Simulation summary

Calculations on tetragonal GaCaBa (space group P4/nmm, tetragonal) with PBEsol yield a volume of 34 Å³ per atom.